DFT results

According to PBEsol+DMFT, AuNiTe in #216 has a largest paramagnetic-state d-shell local moment at long times of 0.109 μ_B, a largest instantaneous d-shell magnetic moment of 0.974 μ_B and a quasi-particle mass in units of the bare band mass of 1.367.
At the PBEsol+DMFT level, VTa₅Se₄ in #65 shows a largest paramagnetic-state d-shell local moment at long times of 0.217 μ_B, a largest instantaneous d-shell magnetic moment of 1.706 μ_B and a quasi-particle mass in units of the bare band mass of 1.079.
At the hybrid DFT (HSE06) level, CoSnCl5F in P1 (at 0.5 GPa) (remark: without LO-TO splitting) shows a maximum zone-center phonon frequency (no LO-TO splitting) of 417 cm-1.
According to DFT (PBEsol), AcSr₂NaTe₂Se₂ in #10 (uniaxial strain ∥ [010]: +3%) (remark: without LO-TO splitting) has a maximum zone-center phonon frequency (no LO-TO splitting) of 169 cm-1.